First-principles data

ordered Ba0.5Ca0.5SO4 (P-3m1)
functional: HSE06
calculated least direct gap: 7.19 eV

ZnMn2Ca3P4 (P3m1)
functional: HSE06
calculated least direct gap: 0.81 eV

Cs2BaC2O6 (R-3m)
functional: r2SCAN+rVV10
calculated least direct gap: 4.64 eV

NiBa2TeO6 (Fm-3m)
functional: HSE06
calculated least direct gap: 3.33 eV